Computed values

Formula	System	Method	Remark	Share of the conduction band edge on Ce [%]	Spin splitting of the conduction band edge (minority minus majority) [eV]
Ce-doped MgZnO2 (Pmc2₁) with 3.12% of the Zn sites replaced by Ce (6.6×10²⁰ cm⁻³)	atomically ordered alloy, neutral dopants on a regular lattice, r2SCAN cell of the dopant-free crystal, SOC off	LAK on r2SCAN geometries	not checked against measurements	4.1	0.014